HSE06 + SOC gives holes in Bi4SiSe7 (P-3m1) a Seebeck coefficient (1e+21 cm⁻³ doping, 300 K) of 77 μV/K.

HSE06 + SOC predicts that n-type carriers in trigonal Zn4MgSe5 (#156) has a Seebeck coefficient (1e+18 cm⁻³ doping, 300 K) of -250 μV/K, a Seebeck coefficient (1e+19 cm⁻³ doping, 300 K) of -89 μV/K and a Seebeck coefficient (1e+20 cm⁻³ doping, 300 K) of -25 μV/K.

r2SCAN + SOC predicts that n-type carriers in orthorhombic Sn2SrBa3 (#72) (remark: The undoped crystal's own electrons and holes change the coefficient by 10 μV/K or more up to 10¹⁸ per cm³ at 300 K, up to 10¹⁹ at 600 K and up to 10²⁰ at 900 K, and the second set's often at heavier doping and lower temperature too. Those values, of which some even have their sign reversed, hang on the gap, and on giving electrons and holes the same relaxation time. r2SCAN usually makes a gap too narrow) has a Seebeck coefficient (1e+21 cm⁻³ doping, 300 K) of -74 μV/K.

HSE06 + SOC predicts that electrons in Ba5Nb2O9(O2) (C2/c) has a Seebeck coefficient (1e+18 cm⁻³ doping, 300 K) of -584 μV/K, a Seebeck coefficient (1e+19 cm⁻³ doping, 300 K) of -386 μV/K, a Seebeck coefficient (1e+20 cm⁻³ doping, 300 K) of -191 μV/K and a Seebeck coefficient (1e+21 cm⁻³ doping, 300 K) of -53 μV/K.

HSE06 + SOC predicts that holes in trigonal Zr2HfSe6 (#164) has a Seebeck coefficient (1e+21 cm⁻³ doping, 300 K) of 29 μV/K.

r2SCAN + SOC predicts that holes in monoclinic Sn2Mg3Ba (#12) (remark: The undoped crystal's own electrons and holes change the coefficient by 10 μV/K or more up to 10²¹ per cm³ at 300 K, up to 10²¹ at 600 K and up to 10²¹ at 900 K, and the second set's often at heavier doping and lower temperature too. Those values hang on the overlap, and on giving electrons and holes the same relaxation time. r2SCAN can close a real gap. HSE06 gives these bands no gap) has a Seebeck coefficient (1e+18 cm⁻³ doping, 300 K) of 13 μV/K and a Seebeck coefficient (1e+19 cm⁻³ doping, 300 K) of 13 μV/K.

r2SCAN + SOC gives n-type carriers in hexagonal ZnYGe (#194) (remark: The undoped crystal's own electrons and holes change the coefficient by 10 μV/K or more up to 10²¹ per cm³ at 300 K, up to 10²¹ at 600 K and up to 10²¹ at 900 K, and the second set's often at heavier doping and lower temperature too. Those values hang on the overlap, and on giving electrons and holes the same relaxation time. r2SCAN can close a real gap. HSE06 gives these bands no gap) a Seebeck coefficient (1e+18 cm⁻³ doping, 300 K) of -8 μV/K, a Seebeck coefficient (1e+19 cm⁻³ doping, 300 K) of -8 μV/K, a Seebeck coefficient (1e+20 cm⁻³ doping, 300 K) of -8 μV/K and a Seebeck coefficient (1e+21 cm⁻³ doping, 300 K) of -6 μV/K.

HSE06 + SOC predicts that electrons in CuInS2 (R3m) has a Seebeck coefficient (1e+18 cm⁻³ doping, 300 K) of -58 μV/K.

HSE06 + SOC gives holes in orthorhombic RhPtCuS4 (#74) a Seebeck coefficient (1e+18 cm⁻³ doping, 300 K) of 779 μV/K, a Seebeck coefficient (1e+19 cm⁻³ doping, 300 K) of 581 μV/K, a Seebeck coefficient (1e+20 cm⁻³ doping, 300 K) of 383 μV/K and a Seebeck coefficient (1e+21 cm⁻³ doping, 300 K) of 187 μV/K.

r2SCAN + SOC gives n-type carriers in tetragonal W2Ca3N6 (#139) (remark: The undoped crystal's own electrons and holes change the coefficient by 10 μV/K or more up to 10²⁰ per cm³ at 300 K, up to 10²¹ at 600 K and up to 10²¹ at 900 K, and the second set's often at heavier doping and lower temperature too. Those values, of which some even have their sign reversed, hang on the overlap, and on giving electrons and holes the same relaxation time. r2SCAN can close a real gap. HSE06 gives these bands no gap) a Seebeck coefficient (1e+20 cm⁻³ doping, 300 K) of 2 μV/K.

HSE06 + SOC gives n-type carriers in monoclinic RbLuS2O8 (#13) a Seebeck coefficient (1e+20 cm⁻³ doping, 300 K) of -79 μV/K.

r2SCAN + SOC predicts that holes in monoclinic AlRb6Sb3 (#11) (remark: The undoped crystal's own electrons and holes change the coefficient by 10 μV/K or more up to 10¹⁸ per cm³ at 600 K and up to 10¹⁹ at 900 K, and the second set's often at heavier doping and lower temperature too. Those values, of which some even have their sign reversed, hang on the gap, and on giving electrons and holes the same relaxation time. r2SCAN usually makes a gap too narrow. HSE06 gives these bands a gap of 0.89 eV) has a Seebeck coefficient (1e+21 cm⁻³ doping, 300 K) of 16 μV/K.